According to r2SCAN meta-GGA, Zr3PtC (Imma) has a C-site V_zz of -0.38 ×10²¹ V/m² and a C-site field-gradient asymmetry parameter of 0.10.